Calculated properties

1. BaY₄Ag₅ in P4/mmm: r²SCAN interband ε2 (0.5 eV) 88, interband ε2 (0.75 eV) 41, interband ε2 (1 eV) 19, interband ε2 (1.25 eV) 12, interband ε2 (1.5 eV) 5.7, interband ε2 (2 eV) 6.1
2. Cs₃AtCl₂ in P-3m1: r2SCAN+rVV10 shifted to the HSE06 gap onset of direct absorption at 1 per μm 4.37 eV, theoretical onset above band gap 0.07 eV, onset of direct absorption at 10 per μm 5.43 eV, direct absorption at 589 nm 0.00 per μm, efficiency of an ideal solar cell 0.5 μm thick by direct absorption 0.0 %
3. KEuSiS₄ in P2₁, europium-151 Mössbauer spectra: r²SCAN isomer shift against EuF3 (Eu) -3.4 mm/s
4. franklinite (ZFO): r2SCAN+U net magnetic moment 0.00 μB/atom
5. PtGe₄ in Ccce: r²SCAN shear modulus 57.8 GPa, Young's modulus 145 GPa, Poisson ratio 0.25, density 9.07 g/cm³, hydrostatic bulk modulus 96.4 GPa, universal anisotropy index 0.34
6. SnGeOF₂ in C2/m: r2SCAN+SOC valence spin splitting 0.00 meV, valence spin splitting coefficient α 0.00 eV Å, conduction spin splitting 0.00 meV, conduction spin splitting coefficient α 0.00 eV Å
7. Na₂USiO₆ in P4₂/m: r²SCAN mean Bader basin volume (Na) 8.9 Å³, mean Bader basin volume (U) 14.6 Å³, mean Bader basin volume (Si) 2.9 Å³, mean Bader basin volume (O) 16.5 Å³
8. MgRhZn₄ in F-43m: r²SCAN mean Bader charge (Mg) 1.62 e, mean Bader charge (Rh) -0.99 e, mean Bader charge (Zn) -0.16 e